When the Al-Zr pair (Al_Si–Zr_Si) in alpha-quartz silica (charge 0, C1 symmetry, local vibrational mode: the only one, mostly of atoms other than the defect's Al, in a phonon gap) is calculated with RPBE at r²SCAN's lattice (remark: its lab check passed, but had no case like this), the harmonic wavenumber is 967 cm⁻¹. We ran rev-vdW-DF2 on the band of the rock of CH3 bonded to N (mixed with the umbrella of CH3 bonded to Si; the highest in wavenumber of 4 such; one mode per cell) at the reacting site before the step O-H* + O-SiMe2(NMe2)* → (O)2SiMe2* + HNMe2 (earlier: SiMe2(NMe2)2 binds at O-H and loses NMe2 as HNMe2) on amorphous InGaZnO4 with 6.9 OH per nm² (1.2 nm² cell) (remark: such values missed their lab check in r2SCAN+rVV10; one small patch, and a learned potential made the glass) and found that its harmonic wavenumber is 1230 cm⁻¹.